At the HSEsol level, the point defect Pb<sub>Ga</sub> (5-fold site) in Al<sub>4</sub>Ga<sub>3</sub>CuBa<sub>2</sub> [C222, #21] (1/9 substitution) shows an electronic density of states near the Fermi level (within about 0.4 eV) of 0.280 states/eV per atom. At the rev-vdW-DF2 level, 1T-hafnium(IV) telluride shows an electronic density of states near the Fermi level (within about 0.4 eV) of 0.252 states/eV per atom. According to LDA, PtSn<sub>2</sub>NbTe<sub>4</sub>Se<sub>4</sub> [P2/m, #10] has an electronic density of states near the Fermi level (within about 0.4 eV) of 0.524 states/eV per atom. According to N12, the neutral point defect v<sub>Al</sub> in AlIn<sub>2</sub>MgSr [I-4m2, #119] (periodic cell with 25 atoms) has an electronic density of states near the Fermi level (within about 0.4 eV) of 0.416 states/eV per atom. According to r2SCAN+rVV10, GaNi<sub>4</sub>Ir<sub>2</sub>Si [P-4m2, #115] has an electronic density of states near the Fermi level (within about 0.4 eV) of 0.730 states/eV per atom, a spin polarization around the Fermi energy of -49.87 % and a largest atomic spin magnetic moment of 0.813 Bohr magnetons. According to OFR2, V<sub>5</sub>Si [Cmmm, #65] has an electronic density of states near the Fermi level (within about 0.4 eV) of 1.022 states/eV per atom. At the HSEsol level, P substituting for S in Co2AgS4 [I41/amd] (1 in 16) shows an electronic density of states near the Fermi level (within about 0.4 eV) of 0.281 states/eV per atom. At the HSE06 level, ReZrSe<sub>4</sub> [C2/m, #12] shows an electronic density of states near the Fermi level (within about 0.4 eV) of 0.319 states/eV per atom.